Simulation summary

When C20H18F8I2N4O2 (P-1, No. 2) is calculated with r2SCAN+rVV10, the mean atomic volume is 10.8 Å³/atom.